Simulation summary

PBEsol gives Co<sub>3</sub>PdSi<sub>4</sub> (cobalt palladium silicide) (space group No. 146) a D(E) averaged from about 0.2 eV below to about 0.2 eV above E<sub>F</sub> of 0.425 states/eV per atom.